DFT results

- gas-phase reaction Ru(cymene) + Si(OH)3(Si(OH)3) → Ru(Si(OH)3)2(cymene), second reactant: a molecular model of an oxygen vacancy, which is an Si-Si bond; surface modeled: silica; cymene: p-cymene: ωB97X-D3(BJ) (ωB97X-V for some structures) (remark: the new group bends back onto the metal, which a surface may not allow) change in entropy from reactants to products at 298 K and 1 bar -244.2 J/(mol K), change in zero-point energy on reaction 17.1 kJ mol⁻¹
- gas-phase reaction Hf(NMe2)(OMe)3 → Hf(OMe)3 + NMe2: PBE0-D3(BJ) (remark: not checked against measurements) ΔS(298 K, 1 bar) for the reaction 179 J/(mol K)
- exchange reaction WHCl5(g) + BH3(g) → WH2Cl4(g) + BH2Cl(g): ωB97X-D3(BJ) change in entropy from reactants to products at 298 K and 1 bar 14.8 J/(mol K), change in zero-point energy on reaction 3.1 kJ mol⁻¹
- gas-phase abstraction from SiH2I2 by NH2 to form SiHI2 and NH3: ωB97X-D3(BJ) change in entropy from reactants to products at 298 K and 1 bar 7.0 J/(mol K), change in zero-point energy on reaction 15.8 kJ mol⁻¹
- gas-phase ligand exchange Ti(CH3)2CpCl + Al(CH3)3 → Ti(CH3)3Cp + Al(CH3)2Cl: ωB97X-D3(BJ) change in entropy from reactants to products at 298 K and 1 bar 19.0 J/(mol K), change in zero-point energy on reaction -3.4 kJ mol⁻¹
- gas-phase reaction TaHF4 + H2 → TaH2F3 + HF: ωB97X-D3(BJ) change in entropy from reactants to products at 298 K and 1 bar 23.0 J/(mol K), change in zero-point energy on reaction 11.5 kJ mol⁻¹
- the gas-phase abstraction Rh(EtCp)(CO)2 + Br → Rh(cyclo[C(CHCH3)CHCHCHCH])(CO)2 + HBr: ωB97X-D3(BJ) change in entropy from reactants to products at 298 K and 1 bar 33.7 J/(mol K), change in zero-point energy on reaction -21.8 kJ mol⁻¹
- gas-phase protolysis Cu(acac)2 + HN(CH3)2 → Cu(N(CH3)2)(acac) + Hacac, Hacac: acetylacetone (enol), acac: acetylacetonate: ωB97X-D3(BJ) change in entropy from reactants to products at 298 K and 1 bar 30.0 J/(mol K), change in zero-point energy on reaction -4.6 kJ mol⁻¹
- the gas-phase protolysis SiBr4 + PH3 → PH2SiBr3 + HBr: ωB97X-D3(BJ) change in entropy from reactants to products at 298 K and 1 bar 17.5 J/(mol K), change in zero-point energy on reaction -2.2 kJ mol⁻¹
- gas-phase protolysis NbH3Cp2 + HCl → NbH3CpCl + CpH: ωB97X-D3(BJ) change in entropy from reactants to products at 298 K and 1 bar 58.0 J/(mol K), change in zero-point energy on reaction 3.6 kJ mol⁻¹
- formation of NiH(SiCl3)(CO)3 from Ni(CO)3 and SiHCl3 by gas-phase oxidative addition: ωB97X-D3(BJ) (remark: the bond is only partly broken in the product) change in entropy from reactants to products at 298 K and 1 bar -162.4 J/(mol K), change in zero-point energy on reaction 3.1 kJ mol⁻¹
- formation of RuHBr(CO)3 from Ru(CO)3 and HBr by gas-phase oxidative addition: ωB97X-D3(BJ) change in entropy from reactants to products at 298 K and 1 bar -150.3 J/(mol K), change in zero-point energy on reaction 11.3 kJ mol⁻¹
- the gas-phase insertion SnCl2 + SiCl2 → Sn(SiCl3)Cl: ωB97X-D3(BJ) change in entropy from reactants to products at 298 K and 1 bar -158.8 J/(mol K), change in zero-point energy on reaction 5.9 kJ mol⁻¹
- gas-phase ligand exchange Hf(N(CH3)2)3Cp + Zn(C2H5)2 → Hf(N(CH3)2)2(C2H5)Cp + Zn(N(CH3)2)(C2H5): ωB97X-D3(BJ) change in entropy from reactants to products at 298 K and 1 bar 6.1 J/(mol K), change in zero-point energy on reaction -0.2 kJ mol⁻¹
- protolytic cleavage of a ligand from MoCl5 by CH3C(O)OH yielding Mo(CH3C(O)O)Cl4 and HCl in the gas phase: ωB97X-D3(BJ) (ωB97X-V for some structures) change in entropy from reactants to products at 298 K and 1 bar -39.1 J/(mol K), change in zero-point energy on reaction -12.1 kJ mol⁻¹
- reaction SnCl2(g) + SiHCl3(g) → Sn(SiCl3)Cl(g) + HCl(g): ωB97X-D3(BJ) change in entropy from reactants to products at 298 K and 1 bar -4.1 J/(mol K), change in zero-point energy on reaction -6.5 kJ mol⁻¹
- gas-phase reaction Rh(CH2CHCH2)3 + HBr → Rh(CH2CHCH2)2Br + CH3CHCH2: ωB97X-D3(BJ) change in entropy from reactants to products at 298 K and 1 bar 55.5 J/(mol K), change in zero-point energy on reaction 7.8 kJ mol⁻¹
- gas-phase reaction MoCl5 + Si(NH2)(OSiH3)3 → Mo(NH2)Cl4 + SiCl(OSiH3)3, second reactant: a molecular model of an amino group on oxide; surface modeled: silicon oxynitride: ωB97X-D3(BJ) change in entropy from reactants to products at 298 K and 1 bar -9.7 J/(mol K)
- gas-phase reaction Hf(OH)3F + H2O → Hf(OH)4 + HF: ωB97X-D3(BJ) change in entropy from reactants to products at 298 K and 1 bar 5.5 J/(mol K), change in zero-point energy on reaction -7.1 kJ mol⁻¹
- the gas-phase protolysis W(OH)Br4 + H2O → W(OH)2Br3 + HBr: ωB97X-D3(BJ) change in entropy from reactants to products at 298 K and 1 bar -4.8 J/(mol K), change in zero-point energy on reaction -5.6 kJ mol⁻¹
- gas-phase protolysis TaH3Cp2 + CH3CH2OH → TaH2(CH3CH2O)Cp2 + H2: ωB97X-D3(BJ) change in entropy from reactants to products at 298 K and 1 bar -45.0 J/(mol K), change in zero-point energy on reaction -18.4 kJ mol⁻¹
- reaction Nb(CH3O)5(g) + SiH4(g) → Nb(CH3O)4(SiH3)(g) + CH3OH(g): ωB97X-D3(BJ) change in entropy from reactants to products at 298 K and 1 bar 26.7 J/(mol K)
- gas-phase reaction Ti(C5Me5)(OMe)3 + H2 → Ti(C5Me5)H(OMe)2 + MeOH: PBE0-D3(BJ) (remark: not checked against measurements) ΔS(298 K, 1 bar) for the reaction 43 J/(mol K)
- insertion IrCl(CO)3(g) + SiF2(g) → Ir(SiClF2)(CO)3(g): ωB97X-D3(BJ) change in entropy from reactants to products at 298 K and 1 bar -158.6 J/(mol K), change in zero-point energy on reaction 6.7 kJ mol⁻¹